In experiments on AsFeSe (arsenopyrite type, P21/c), the density is 7.24 g/cm³ (298 K, X-ray density).
Q: What does DFT (PBEsol) give for AsFeSe in Pmn2_1?
A: The crystal density is 7.48 g/cm3 and the density of states at the Fermi level is 0.39 per eV per atom.

Q: What does DFT (PBE) give for BaPt in P6_3/mmc?
A: The crystal density is 8.89 g/cm3, the E_hull (compound itself excluded from the hull) is -58 meV per atom, the cohesive energy (E_coh) is 4.51 eV per atom and the density of states at the Fermi level is 0.25 per eV per atom.

Q: What does DFT (PBE) give for MgScYZn in F-43m?
A: The crystal density is 4.06 g/cm3, the E_hull (compound itself excluded from the hull) is 66 meV per atom, the cohesive energy (E_coh) is 2.91 eV per atom and the density of states at the Fermi level is 1.13 per eV per atom.

Task: estimate the r2SCAN meta-GGA result for Re2Y in Fd-3m.
Answer: crystal density 13.72 g/cm3, E_hull (compound itself excluded from the hull) 26 meV per atom, cohesive energy (E_coh) 6.60 eV per atom and density of states at the Fermi level 0.72 per eV per atom

Q: What does r2SCAN meta-GGA give for Heusler Pd2SbY?
A: The crystal density is 9.04 g/cm3 and the density of states at the Fermi level is 0.29 per eV per atom.

Task: estimate the r²SCAN+rVV10 result for ClFeHO in Pc.
Answer: crystal density 3.55 g/cm3, E_hull (compound itself excluded from the hull) 48 meV per atom and cohesive energy (E_coh) 4.02 eV per atom

Task: estimate the r2SCAN meta-GGA result for NiOsW in Ama2.
Answer: crystal density 17.75 g/cm3, E_hull (compound itself excluded from the hull) 66 meV per atom, cohesive energy (E_coh) 6.90 eV per atom and density of states at the Fermi level 0.53 per eV per atom

Q: What does r2SCAN meta-GGA give for Ga12RhU4 in Im-3m?
A: The crystal density is 9.90 g/cm3, the E_hull (compound itself excluded from the hull) is -40 meV per atom, the cohesive energy (E_coh) is 4.11 eV per atom and the density of states at the Fermi level is 0.28 per eV per atom.